| Formula | Space group | Method | Result |
|---|---|---|---|
| GaZn2Ca2 | #15 | r2SCAN | 3d-projected electron count per Zn site in the occupied bands 10; centroid of the occupied Zn 3d PDOS (EF = 0) -7.44 eV; 4s-projected electron count per Ga site in the occupied bands 1.6; centroid of the occupied Ga 4s PDOS (EF = 0) -6.18 eV; 4p-projected electron count per Ga site in the occupied bands 3.7; centroid of the occupied Ga 4p PDOS (EF = 0) -2.02 eV |
| Sr3IrAg | C2/m | r2SCAN | 5d-projected electron count per Ir site in the occupied bands 8.4; centroid of the occupied Ir 5d PDOS (EF = 0) -2.68 eV; 4d-projected electron count per Ag site in the occupied bands 9.9; centroid of the occupied Ag 4d PDOS (EF = 0) -4.87 eV |
| CaLaCuS3 | Pnma | r2SCAN | 5d-projected electron count per La site in the occupied bands 1.8; 4f-projected electron count per La site in the occupied bands 0.2; La 4f-band center vs. VBM (occupied states) -1.65 eV; 3d-projected electron count per Cu site in the occupied bands 9.7; Cu 3d-band center vs. VBM (occupied states) -1.73 eV; 3p-projected electron count per S site in the occupied bands 5.0 |
| Ga3RuNb2 | #194 | r2SCAN | 4p-projected electron count per Ga site in the occupied bands 2.2; centroid of the occupied Ga 4p PDOS (EF = 0) -4.02 eV |
| PaMnRbSe4 | #11 | r2SCAN+rVV10 | 4p-projected electron count per Rb site in the occupied bands 6.0; Rb 4p-band center vs. VBM (occupied states) -11.19 eV; 3d-projected electron count per Mn site in the occupied bands 5.3; Mn 3d-band center vs. VBM (occupied states) -3.05 eV; 6d-projected electron count per Pa site in the occupied bands 2.7; 5f-projected electron count per Pa site in the occupied bands 1.7 |
| SnAg4Ca5 | #123 | r2SCAN | 4d-projected electron count per Ag site in the occupied bands 9.9; centroid of the occupied Ag 4d PDOS (EF = 0) -5.03 eV; 5s-projected electron count per Sn site in the occupied bands 1.8; centroid of the occupied Sn 5s PDOS (EF = 0) -7.10 eV; 5p-projected electron count per Sn site in the occupied bands 3.6; centroid of the occupied Sn 5p PDOS (EF = 0) -1.89 eV |
| Al16Fe3Y4 | #123 | r2SCAN | 4d-projected electron count per Y site in the occupied bands 2.6; centroid of the occupied Y 4d PDOS (EF = 0) -2.47 eV; 3d-projected electron count per Fe site in the occupied bands 7.0; centroid of the occupied Fe 3d PDOS (EF = 0) -2.13 eV; 3p-projected electron count per Al site in the occupied bands 2.1; centroid of the occupied Al 3p PDOS (EF = 0) -3.20 eV |
| KZn13 | Fm-3c | r2SCAN | 3p-projected electron count per K site in the occupied bands 6.0; centroid of the occupied K 3p PDOS (EF = 0) -14.39 eV; 3d-projected electron count per Zn site in the occupied bands 10; centroid of the occupied Zn 3d PDOS (EF = 0) -7.74 eV |
| Tc4CeP2 | #65 | r2SCAN | 3p-projected electron count per P site in the occupied bands 3.4; centroid of the occupied P 3p PDOS (EF = 0) -4.69 eV |
| BiY4PTe2 | #10 | r2SCAN+rVV10 | 4d-projected electron count per Y site in the occupied bands 2.1; 6s-projected electron count per Bi site in the occupied bands 1.5; centroid of the occupied Bi 6s PDOS (EF = 0) -11.48 eV; 6p-projected electron count per Bi site in the occupied bands 3.8; centroid of the occupied Bi 6p PDOS (EF = 0) -2.85 eV; 3p-projected electron count per P site in the occupied bands 4.0 |
| RhI2Br | #12 | r2SCAN+rVV10 | 4d-projected electron count per Rh site in the occupied bands 8.0; Rh 4d-band center vs. VBM (occupied states) -2.40 eV; 5p-projected electron count per I site in the occupied bands 5.0; I 5p-band center vs. VBM (occupied states) -2.59 eV; 4p-projected electron count per Br site in the occupied bands 5.3; Br 4p-band center vs. VBM (occupied states) -3.04 eV |
| Ga2Ir4MnMg | #123 | r2SCAN | 4p-projected electron count per Ga site in the occupied bands 2.5; centroid of the occupied Ga 4p PDOS (EF = 0) -4.58 eV |
| InRu5Hf2B2 | #127 | r2SCAN | 5p-projected electron count per In site in the occupied bands 2.2; centroid of the occupied In 5p PDOS (EF = 0) -3.19 eV; 2p-projected electron count per B site in the occupied bands 2.4; centroid of the occupied B 2p PDOS (EF = 0) -4.02 eV |
| In8Ca19N7 | #225 | r2SCAN | 5s-projected electron count per In site in the occupied bands 1.4; centroid of the occupied In 5s PDOS (EF = 0) -5.42 eV; 5p-projected electron count per In site in the occupied bands 2.9; centroid of the occupied In 5p PDOS (EF = 0) -1.92 eV; 2p-projected electron count per N site in the occupied bands 4.9; centroid of the occupied N 2p PDOS (EF = 0) -2.33 eV |
| Ni7Ir | Fm-3m | r2SCAN | 3d-projected electron count per Ni site in the occupied bands 8.8; centroid of the occupied Ni 3d PDOS (EF = 0) -2.36 eV; 5d-projected electron count per Ir site in the occupied bands 8.1; centroid of the occupied Ir 5d PDOS (EF = 0) -3.63 eV |
| C12H11BrN2O2 | #2 | r2SCAN+rVV10 | 2p-projected electron count per N site in the occupied bands 3.5; N 2p-band center vs. VBM (occupied states) -4.70 eV; 4p-projected electron count per Br site in the occupied bands 5.0; Br 4p-band center vs. VBM (occupied states) -2.57 eV |